Calculated properties

F4 Ni1 Zn1 (Cmmm, orthorhombic) by r²SCAN+U shifted to the HSE06 gap -> refractive index at long wavelengths 1.53, electronic permittivity 2.34, refractive index at 589 nm 1.54, birefringence at long wavelengths 0.029, birefringence at 589 nm 0.030, Abbe number 74